Simulation summary

ThCr2Si2-type BaPd2As2, 4.5 GPa
functional: PBEsol
lowest zone-centre optic mode frequency (negative when imaginary): 10.21 cm-1